Relaxed structures from a DFT study of atomic H adsorbed on Al-terminated Al3Ta(110) precovered with 8.6 O per nm²

They can include metastable forms and reference structures, such as a clean host or a free molecule. Learned potentials proposed many of the starting structures, and made any amorphous part.

A slab (Al66HO12Ta18), relaxed in rev-vdW-DF2 with the first 48 atoms held:
97
Lattice="10.8783 0 0 -2.7196 12.8247 0 0 0 22.5" pbc="T T F"
Al 1.36 2.138 6
Al 4.079 2.138 6
Al 6.799 2.138 6
Al 9.518 2.138 6
Al -1.36 6.412 6
Al 1.36 6.412 6
Al 4.079 6.412 6
Al 6.799 6.412 6
Al -1.36 10.687 6
Al 1.36 10.687 6
Al 4.079 10.687 6
Al 6.799 10.687 6
Al 0 0 7.36
Ta 2.72 0 7.36
Al 5.439 0 7.36
Ta 8.159 0 7.36
Ta 0 4.275 7.36
Al 2.72 4.275 7.36
Ta 5.439 4.275 7.36
Al 8.159 4.275 7.36
Al 0 8.55 7.36
Ta 2.72 8.55 7.36
Al 5.439 8.55 7.36
Ta 8.159 8.55 7.36
Al 1.36 2.138 8.72
Al 4.079 2.138 8.72
Al 6.799 2.138 8.72
Al 9.518 2.138 8.72
Al -1.36 6.412 8.72
Al 1.36 6.412 8.72
Al 4.079 6.412 8.72
Al 6.799 6.412 8.72
Al -1.36 10.687 8.72
Al 1.36 10.687 8.72
Al 4.079 10.687 8.72
Al 6.799 10.687 8.72
Ta 0 0 10.079
Al 2.72 0 10.079
Ta 5.439 0 10.079
Al 8.159 0 10.079
Al 0 4.275 10.079
Ta 2.72 4.275 10.079
Al 5.439 4.275 10.079
Ta 8.159 4.275 10.079
Ta 0 8.55 10.079
Al 2.72 8.55 10.079
Ta 5.439 8.55 10.079
Al 8.159 8.55 10.079
Al 9.525 2.138 11.421
Al 1.338 6.428 11.401
Al -1.337 10.7 11.394
Al 1.387 10.691 11.419
Al 6.787 10.695 11.413
Al 1.348 2.134 11.507
Al 4.101 2.115 11.51
Al 6.804 2.109 11.48
Al 4.052 6.416 11.525
Al 6.801 6.41 11.55
Al 9.507 6.418 11.488
Al 4.095 10.674 11.452
Ta 8.226 8.609 12.735
Ta -0.051 4.344 12.803
Ta 5.463 4.276 12.774
Ta 2.679 8.611 12.839
Ta 0.019 12.802 12.803
Al 2.736 12.821 12.847
Al 2.676 4.319 12.873
Al 8.125 4.261 12.869
Al -0.004 8.588 12.885
Al -2.686 12.805 12.853
Ta 5.477 12.821 12.851
Al 5.505 8.468 13.108
Al 9.602 2.184 14.046
Al 1.355 6.439 14.007
Al 6.98 10.63 14.077
Al -1.334 10.68 14.062
Al 1.225 10.733 14.111
Al 4.118 10.68 14.111
Al 1.531 2.155 14.246
Al 6.74 2.193 14.318
Al 4.122 6.294 14.324
O 2.966 3.294 14.377
Al 9.254 6.619 14.363
H 7.991 8.073 14.449
Al 4.041 1.858 14.61
O -0.118 5.744 14.606
O 5.473 7.442 14.647
O 8.227 1.348 14.701
O 5.272 4.951 14.746
Al 6.655 6.105 14.68
O 2.6 0.847 14.834
O 2.662 9.984 14.791
O 5.564 11.382 14.802
O 0.091 2.892 14.851
O 2.704 7.128 14.856
O 5.498 1.907 15.474
O 8.132 5.9 15.479

A slab (Al66HO12Ta18), relaxed in rev-vdW-DF2 with the first 48 atoms held:
97
Lattice="10.8783 0 0 -2.7196 12.8247 0 0 0 22.5" pbc="T T F"
Al 1.36 2.138 6
Al 4.079 2.138 6
Al 6.799 2.138 6
Al 9.518 2.138 6
Al -1.36 6.412 6
Al 1.36 6.412 6
Al 4.079 6.412 6
Al 6.799 6.412 6
Al -1.36 10.687 6
Al 1.36 10.687 6
Al 4.079 10.687 6
Al 6.799 10.687 6
Al 0 0 7.36
Ta 2.72 0 7.36
Al 5.439 0 7.36
Ta 8.159 0 7.36
Ta 0 4.275 7.36
Al 2.72 4.275 7.36
Ta 5.439 4.275 7.36
Al 8.159 4.275 7.36
Al 0 8.55 7.36
Ta 2.72 8.55 7.36
Al 5.439 8.55 7.36
Ta 8.159 8.55 7.36
Al 1.36 2.138 8.72
Al 4.079 2.138 8.72
Al 6.799 2.138 8.72
Al 9.518 2.138 8.72
Al -1.36 6.412 8.72
Al 1.36 6.412 8.72
Al 4.079 6.412 8.72
Al 6.799 6.412 8.72
Al -1.36 10.687 8.72
Al 1.36 10.687 8.72
Al 4.079 10.687 8.72
Al 6.799 10.687 8.72
Ta 0 0 10.079
Al 2.72 0 10.079
Ta 5.439 0 10.079
Al 8.159 0 10.079
Al 0 4.275 10.079
Ta 2.72 4.275 10.079
Al 5.439 4.275 10.079
Ta 8.159 4.275 10.079
Ta 0 8.55 10.079
Al 2.72 8.55 10.079
Ta 5.439 8.55 10.079
Al 8.159 8.55 10.079
Al 9.527 2.146 11.426
Al 1.338 6.432 11.407
Al 9.515 6.399 11.442
Al -1.348 10.701 11.396
Al 1.383 10.699 11.417
Al 4.087 10.682 11.445
Al 6.787 10.7 11.413
Al 1.353 2.129 11.498
Al 4.104 2.112 11.505
Al 6.811 2.127 11.49
Al 4.039 6.427 11.52
Al 6.787 6.401 11.507
Al 5.455 0.02 12.843
Ta -0.012 4.314 12.796
Ta 5.44 4.298 12.771
Ta 2.648 8.63 12.823
Ta 8.198 8.58 12.757
Ta 0.02 12.806 12.802
Ta 8.197 0.001 12.851
Al 2.695 4.336 12.87
Al -0.014 8.608 12.877
Al -2.682 12.806 12.857
Al 5.448 8.569 13.003
Al 8.135 4.299 13.133
Al 9.61 2.175 14.048
Al 1.371 6.434 14.02
Al 9.401 6.586 14.137
Al 6.976 10.648 14.081
Al -1.348 10.682 14.075
Al 1.203 10.732 14.107
Al 4.086 10.723 14.108
Al 1.575 2.164 14.229
Al 6.773 2.188 14.323
Al 6.704 6.418 14.302
O 3.03 3.3 14.361
Al 4.14 6.35 14.352
H 8.008 7.942 14.502
Al 4.077 1.841 14.603
O 5.411 7.607 14.602
O 8.249 1.301 14.703
O 5.416 5.119 14.658
O 8.128 5.466 14.673
O -0.069 5.711 14.676
O 2.621 0.855 14.84
O 0.125 2.884 14.823
O 2.648 9.976 14.77
O 5.549 11.356 14.818
O 2.698 7.111 14.903
O 5.524 1.936 15.481

A slab (Al66HO12Ta18), relaxed in rev-vdW-DF2 with the first 48 atoms held:
97
Lattice="10.8783 0 0 -2.7196 12.8247 0 0 0 22.5" pbc="T T F"
Al 1.36 2.138 6
Al 4.079 2.138 6
Al 6.799 2.138 6
Al 9.518 2.138 6
Al -1.36 6.412 6
Al 1.36 6.412 6
Al 4.079 6.412 6
Al 6.799 6.412 6
Al -1.36 10.687 6
Al 1.36 10.687 6
Al 4.079 10.687 6
Al 6.799 10.687 6
Al 0 0 7.36
Ta 2.72 0 7.36
Al 5.439 0 7.36
Ta 8.159 0 7.36
Ta 0 4.275 7.36
Al 2.72 4.275 7.36
Ta 5.439 4.275 7.36
Al 8.159 4.275 7.36
Al 0 8.55 7.36
Ta 2.72 8.55 7.36
Al 5.439 8.55 7.36
Ta 8.159 8.55 7.36
Al 1.36 2.138 8.72
Al 4.079 2.138 8.72
Al 6.799 2.138 8.72
Al 9.518 2.138 8.72
Al -1.36 6.412 8.72
Al 1.36 6.412 8.72
Al 4.079 6.412 8.72
Al 6.799 6.412 8.72
Al -1.36 10.687 8.72
Al 1.36 10.687 8.72
Al 4.079 10.687 8.72
Al 6.799 10.687 8.72
Ta 0 0 10.079
Al 2.72 0 10.079
Ta 5.439 0 10.079
Al 8.159 0 10.079
Al 0 4.275 10.079
Ta 2.72 4.275 10.079
Al 5.439 4.275 10.079
Ta 8.159 4.275 10.079
Ta 0 8.55 10.079
Al 2.72 8.55 10.079
Ta 5.439 8.55 10.079
Al 8.159 8.55 10.079
Al 9.498 2.145 11.403
Al -1.354 6.407 11.425
Al 4.069 6.417 11.434
Al 6.817 6.405 11.404
Al 4.088 10.69 11.422
Al 1.324 2.147 11.527
Al 4.078 2.149 11.542
Al 6.786 2.141 11.479
Al 1.367 6.399 11.452
Al -1.336 10.677 11.532
Al 1.358 10.671 11.487
Al 6.784 10.685 11.515
Ta 5.473 4.305 12.684
Ta 2.761 0.051 12.792
Ta 8.115 0.067 12.802
Ta -0.08 4.343 12.836
Al 8.122 4.278 12.848
Ta 8.171 8.511 12.761
Al 10.856 0.019 12.91
Al 5.469 8.511 12.86
Al 0.003 8.56 12.852
Ta 2.743 8.556 12.852
Al 2.705 12.811 12.862
Al 2.75 4.229 13.062
Al 9.508 2.136 14.014
Al 4.159 10.728 14.044
Al 4.23 6.271 14.119
Al 1.375 6.437 14.095
Al 6.782 6.367 14.106
Al 9.331 6.493 14.174
Al 1.409 2.054 14.347
Al 6.974 10.642 14.271
Al 1.306 10.768 14.305
O -2.482 11.794 14.398
Al 6.576 2.451 14.451
O 8.019 1.448 14.604
Al -1.417 10.343 14.601
O 2.692 0.812 14.704
Al 3.992 2.112 14.653
O 2.667 3.304 14.665
O 2.78 9.905 14.707
O -0.078 5.725 14.759
O 2.834 7.117 14.786
O 5.539 11.416 14.84
O -0.04 2.851 14.864
O 8.026 9.331 14.882
H 8.009 6.05 15.318
O 0.049 10.484 15.439
O 5.393 1.947 15.605

A slab (Al66HO12Ta18), relaxed in rev-vdW-DF2 with the first 48 atoms held:
97
Lattice="10.8783 0 0 -2.7196 12.8247 0 0 0 22.5" pbc="T T F"
Al 1.36 2.138 6
Al 4.079 2.138 6
Al 6.799 2.138 6
Al 9.518 2.138 6
Al -1.36 6.412 6
Al 1.36 6.412 6
Al 4.079 6.412 6
Al 6.799 6.412 6
Al -1.36 10.687 6
Al 1.36 10.687 6
Al 4.079 10.687 6
Al 6.799 10.687 6
Al 0 0 7.36
Ta 2.72 0 7.36
Al 5.439 0 7.36
Ta 8.159 0 7.36
Ta 0 4.275 7.36
Al 2.72 4.275 7.36
Ta 5.439 4.275 7.36
Al 8.159 4.275 7.36
Al 0 8.55 7.36
Ta 2.72 8.55 7.36
Al 5.439 8.55 7.36
Ta 8.159 8.55 7.36
Al 1.36 2.138 8.72
Al 4.079 2.138 8.72
Al 6.799 2.138 8.72
Al 9.518 2.138 8.72
Al -1.36 6.412 8.72
Al 1.36 6.412 8.72
Al 4.079 6.412 8.72
Al 6.799 6.412 8.72
Al -1.36 10.687 8.72
Al 1.36 10.687 8.72
Al 4.079 10.687 8.72
Al 6.799 10.687 8.72
Ta 0 0 10.079
Al 2.72 0 10.079
Ta 5.439 0 10.079
Al 8.159 0 10.079
Al 0 4.275 10.079
Ta 2.72 4.275 10.079
Al 5.439 4.275 10.079
Ta 8.159 4.275 10.079
Ta 0 8.55 10.079
Al 2.72 8.55 10.079
Ta 5.439 8.55 10.079
Al 8.159 8.55 10.079
Al 9.53 2.129 11.413
Al 1.35 6.41 11.411
Al -1.339 10.721 11.409
Al 1.373 10.681 11.434
Al 6.79 10.68 11.413
Al 4.063 2.118 11.542
Al 6.793 2.109 11.479
Al 1.366 2.152 11.507
Al -1.358 6.415 11.535
Al 4.083 6.428 11.511
Al 6.81 6.419 11.545
Al 4.09 10.659 11.469
Ta 5.425 4.216 12.626
Ta -0.029 4.278 12.834
Ta 8.248 8.629 12.767
Ta -0.019 12.81 12.756
Al 2.721 12.818 12.812
Ta 5.463 12.809 12.843
Al 0.017 0.011 12.884
Al 2.748 4.304 12.867
Al 8.058 4.289 12.903
Ta 2.71 8.536 12.866
Al 0.023 8.588 12.857
Al 5.578 8.211 13.321
Al 9.486 2.205 14.021
Al 1.273 6.444 14.011
Al 6.915 10.621 14.044
Al 4.174 10.53 14.138
Al -1.415 10.688 14.059
Al 1.4 10.817 14.119
Al 6.532 2.159 14.32
Al 1.633 2.115 14.407
Al 9.104 6.514 14.426
H 8.019 7.971 14.462
O 8.092 1.37 14.619
Al 4.046 6.037 14.646
O 0.056 2.871 14.685
O -0.181 5.796 14.678
O 5.529 7.03 14.691
O 2.698 7.141 14.743
O 5.534 11.416 14.79
O -0.05 11.557 14.77
O 2.704 10.008 14.917
Al 6.411 5.448 15.027
O 8.04 5.65 15.482
O 2.702 2.771 15.573
Al 4.325 3.269 15.591
O 5.602 2.154 15.756
O 4.806 4.957 15.923

A slab (Al66O12Ta18), relaxed in rev-vdW-DF2 with the first 48 atoms held:
96
Lattice="10.8783 0 0 -2.7196 12.8247 0 0 0 22.5" pbc="T T F"
Al 1.36 2.138 6
Al 4.079 2.138 6
Al 6.799 2.138 6
Al 9.518 2.138 6
Al -1.36 6.412 6
Al 1.36 6.412 6
Al 4.079 6.412 6
Al 6.799 6.412 6
Al -1.36 10.687 6
Al 1.36 10.687 6
Al 4.079 10.687 6
Al 6.799 10.687 6
Al 0 0 7.36
Ta 2.72 0 7.36
Al 5.439 0 7.36
Ta 8.159 0 7.36
Ta 0 4.275 7.36
Al 2.72 4.275 7.36
Ta 5.439 4.275 7.36
Al 8.159 4.275 7.36
Al 0 8.55 7.36
Ta 2.72 8.55 7.36
Al 5.439 8.55 7.36
Ta 8.159 8.55 7.36
Al 1.36 2.138 8.72
Al 4.079 2.138 8.72
Al 6.799 2.138 8.72
Al 9.518 2.138 8.72
Al -1.36 6.412 8.72
Al 1.36 6.412 8.72
Al 4.079 6.412 8.72
Al 6.799 6.412 8.72
Al -1.36 10.687 8.72
Al 1.36 10.687 8.72
Al 4.079 10.687 8.72
Al 6.799 10.687 8.72
Ta 0 0 10.079
Al 2.72 0 10.079
Ta 5.439 0 10.079
Al 8.159 0 10.079
Al 0 4.275 10.079
Ta 2.72 4.275 10.079
Al 5.439 4.275 10.079
Ta 8.159 4.275 10.079
Ta 0 8.55 10.079
Al 2.72 8.55 10.079
Ta 5.439 8.55 10.079
Al 8.159 8.55 10.079
Al 9.522 2.148 11.434
Al 1.338 6.425 11.437
Al 9.508 6.41 11.446
Al -1.35 10.691 11.399
Al 1.372 10.7 11.413
Al 4.099 10.692 11.433
Al 6.786 10.706 11.42
Al 1.347 2.125 11.514
Al 4.104 2.112 11.518
Al 6.808 2.131 11.494
Al 4.025 6.431 11.542
Al 6.778 6.402 11.494
Ta 8.179 8.572 12.716
Ta 8.192 0.012 12.848
Ta -0.027 4.343 12.785
Ta 5.442 4.317 12.773
Ta 2.645 8.655 12.761
Ta 0.014 12.803 12.818
Al 5.448 0.012 12.853
Al 2.673 4.349 12.868
Al -0.02 8.582 12.89
Al -2.693 12.784 12.857
Al 5.446 8.565 12.967
Al 8.123 4.336 13.191
Al 9.606 2.189 14.067
Al -1.362 10.636 14.071
Al 6.961 10.586 14.105
Al 1.202 10.701 14.104
Al 4.069 10.743 14.09
Al 1.562 2.213 14.249
Al 1.405 6.453 14.163
Al 9.32 6.674 14.242
Al 6.773 2.192 14.315
Al 6.689 6.559 14.306
O 3.034 3.325 14.357
Al 4.068 1.854 14.574
O 5.44 5.168 14.617
O -0.132 5.699 14.551
Al 4.081 6.319 14.557
O 5.264 7.665 14.605
O 8.242 1.291 14.694
O 8.064 5.497 14.703
O 2.664 9.867 14.697
O 2.603 0.876 14.814
O 5.538 11.319 14.825
O 0.102 2.825 14.915
O 2.611 6.461 15.395
O 5.512 1.934 15.458
